At the DFT (PBEsol) level, Pb on the In site (PbIn) (4-fold site) in In3Zn4Sr2Ge [#21] (substitution level 1/9) shows an electronic density of states near the Fermi level (within about 0.4 eV) of 0.369 states/eV per atom.
At the DFT (PBEsol) level, the (001) facet of Sn3Au3K [#59] (9.3 Å slab) shows an electronic density of states near the Fermi level (within about 0.2 eV) of 0.415 states/eV per atom.
According to mBEEF, W substituting for V (site 2 of 2) in Ta3NbV2C6 [P3m1] (1 in 8) (remark: doubtful: it includes the strain energy of another functional's geometry) has a substitutional energy of 1.31 eV.
At the DFT (PBEsol) level, Ir on the Rh site (IrRh) (site 2 of 3) in Rh3RuCa2Si4 [#115] (substitution level 1/12) shows an electronic density of states near the Fermi level (within about 0.4 eV) of 0.383 states/eV per atom.
According to DFT (PBEsol), ordered Cs2SeTe1.5S0.5 [#1] has an E_mix (ref. Cs2SeS2 and Cs2SeTe2, both Cmc21) of 9.433 meV atom⁻¹.
According to DD-RSH-CAM, K substituting for La in La2Sn2O7 [Fd-3m] (1 in 8) has a calculated largest spacing between adjacent energy levels near the Fermi level of 2.974 eV, a calculated E_gap (HOMO-LUMO) of 1.651 eV, a net spin magnetization integrated over the cell of 2 μB and a maximum spin magnetic moment on a single atom of 0.515 μB. In the lab, undoped La2Sn2O7 (cubic, Fd-3m) shows an optical gap of 3.93 eV (hydrothermal powder, 13 nm crystallites, from absorption edge, UV-vis diffuse reflectance).
At the PET-OMAD-S (machine-learned potential) level, a neutral missing Au atom (VAu) (next to 4 Au and 8 Pd) in AlAu3Pd4 [#139] (32-atom supercell, referenced to the pure elements) shows a defect formation enthalpy ΔHf of 1.44 eV.
At the DFT (PBEsol) level, a free-standing 2D crystal of InSiTe3 shows a valence band maximum below the vacuum level of 5.23 eV.